Calculated properties

We ran PET-OMat-S (machine-learned potential) on 4H-SiC (space group P63mc) (started as P63mc) and found that its total energy with respect to the R3m structure is 3.02 meV atom⁻¹.